{"compound": "C20H10I8O4", "space_group": "P-1, triclinic", "method": "rVV10", "remark": "without LO-TO splitting", "ω_max(Γ) [1/cm]": 3111}
{"compound": "Pb2CdSnTe4", "space_group": "R3m", "method": "PET-OMat-S (machine-learned potential)", "remark": "without LO-TO splitting", "ω_max(Γ) [1/cm]": 129}
{"compound": "AuPd4", "space_group": "R-3m, rhombohedral", "method": "PET-OMat-S (machine-learned potential)", "remark": "without LO-TO splitting", "ω_max(Γ) [1/cm]": 202}
{"compound": "La6InSe8", "space_group": "Fm-3m, cubic", "method": "PET-OMat-S (machine-learned potential)", "remark": "without LO-TO splitting", "ω_max(Γ) [1/cm]": 173}
{"compound": "SbGaCl6", "space_group": "R-3, rhombohedral", "method": "SevenNet-0 (machine-learned potential)", "remark": "without LO-TO splitting", "ω_max(Γ) [1/cm]": 290}
{"compound": "LuAg7O12", "space_group": "Im-3, cubic", "method": "SevenNet-l3i5 (machine-learned potential)", "remark": "without LO-TO splitting", "ω_max(Γ) [1/cm]": 510}
{"compound": "In3GaAl3Sb7", "space_group": "R3m, rhombohedral", "method": "PET-OMAD-S+D3(BJ) (machine-learned potential)", "remark": "without LO-TO splitting", "ω_max(Γ) [1/cm]": 326}
{"compound": "Zr2Co3NiSi4", "space_group": "P-4m2, tetragonal", "method": "PET-OMat-S (machine-learned potential)", "remark": "without LO-TO splitting", "ω_max(Γ) [1/cm]": 486}
{"compound": "CrFe6Ge6", "space_group": "P6/mmm", "method": "PET-OMat-S (machine-learned potential)", "remark": "without LO-TO splitting", "ω_max(Γ) [1/cm]": 339}
{"compound": "SrPdSn4", "space_group": "Cmcm, orthorhombic", "method": "PET-OMAD-S (machine-learned potential)", "remark": "without LO-TO splitting", "ω_max(Γ) [1/cm]": 173}
{"compound": "NbWAl6", "space_group": "Cmmm", "method": "GGA-PBEsol", "remark": "without LO-TO splitting", "ω_max(Γ) [1/cm]": 406}
{"compound": "Cu2Ag6In", "space_group": "Immm, orthorhombic", "method": "GGA-PBEsol", "remark": "without LO-TO splitting", "ω_max(Γ) [1/cm]": 174}
{"compound": "Fe2Ir5Ni2Si", "space_group": "P4/mmm", "method": "PET-OMat-S (machine-learned potential)", "remark": "without LO-TO splitting", "ω_max(Γ) [1/cm]": 388}
{"compound": "BaLaMn2S5", "space_group": "P4/mmm, tetragonal", "method": "GGA-PBEsol", "remark": "without LO-TO splitting", "ω_max(Γ) [1/cm]": 343}
{"compound": "TaVPt4Ni2", "space_group": "C222, orthorhombic", "method": "PET-OMat-S (machine-learned potential)", "remark": "without LO-TO splitting", "ω_max(Γ) [1/cm]": 204}
{"compound": "C20H14N2O8", "space_group": "P-1", "system": "at 2 GPa", "method": "rVV10", "remark": "without LO-TO splitting", "ω_max(Γ) [1/cm]": 3157}
{"compound": "C2H2BClF3N", "space_group": "P-1, triclinic", "method": "rVV10", "remark": "without LO-TO splitting", "ω_max(Γ) [1/cm]": 3068}
{"compound": "Sc2Rh4PbAl", "space_group": "P4/mmm, tetragonal", "method": "MACE-MPA-0 (machine-learned potential)", "remark": "without LO-TO splitting", "ω_max(Γ) [1/cm]": 298}
{"compound": "PdNiIn2Bi", "space_group": "P3m1, trigonal", "method": "GGA-PBEsol", "remark": "without LO-TO splitting", "ω_max(Γ) [1/cm]": 171}
{"compound": "LaTiAgN", "space_group": "Cmcm", "method": "SevenNet-l3i5 (machine-learned potential)", "remark": "without LO-TO splitting", "ω_max(Γ) [1/cm]": 542}
{"compound": "AuCuGaAl", "space_group": "F-43m, cubic", "method": "PET-OMat-S (machine-learned potential)", "remark": "without LO-TO splitting", "ω_max(Γ) [1/cm]": 191}
{"compound": "NbWIrCu", "space_group": "Pmm2, orthorhombic", "method": "GGA-PBEsol", "remark": "without LO-TO splitting", "ω_max(Γ) [1/cm]": 240}
{"compound": "FeCo3Ni2", "space_group": "Cmmm, orthorhombic", "method": "GGA-PBEsol", "remark": "without LO-TO splitting", "ω_max(Γ) [1/cm]": 279}
{"compound": "HfPt2S6", "space_group": "C2/m", "method": "MACE-MPA-0+D3(BJ) (machine-learned potential)", "remark": "without LO-TO splitting", "ω_max(Γ) [1/cm]": 356}